Simulation summary

| compound | space group | system | theory | result |
|---|---|---|---|---|
| tetragonal LaTcSi | No. 129 | rich: Si | DFT-r2SCAN | γ_surf for the energetically favoured termination of the easiest face under Si-richest conditions 0.41 J/m2; Φ for the most stable face and termination at the Si-rich extreme 2.00 eV |
| AcPdGe2 | Immm | (013) surface | DFT-r2SCAN | specific surface energy 0.9 J/m2 |
| BaPb3ZnF10 | I4mm | - | DFT-r2SCAN | magnetic moment per atom 0.0 μB per atom |
| IrTe | P63/mmc | (11-20) surface | DFT-PBE | workfunction 4.4 eV |
| Ni5Al3Si7 | C2 | - | DFT-r2SCAN | magnetic moment per atom 0.0 μB per atom |
| (010) monoclinic CsSiN2H surface | No. 15 | - | r²SCAN+rVV10 | specific surface energy 0.2 J/m2 |
| HfO2: monoclinic HfO2 with 3 O added, in charge state −2, structure 4ab640 | - | - | PBEsol | E_rel (start = 0) 0.19 eV |
| rhombohedral PbZn4Sn3O12 | No. 161 | - | DFT-HSE06 | calculated E_gap 2.5 eV |